Computed values

Task: estimate the r2SCAN result for the (110) surface of strontium pyrotantalate (Sr2Ta2O7) in C2/m (5.6 Å film).
Answer: valence band maximum below the vacuum level 6.64 eV

Q: What does HISS give for the (010) surface of KLiO (potassium lithium oxide) in Cmce (9.5 Å film)?
A: The valence band maximum below the vacuum level is 5.11 eV.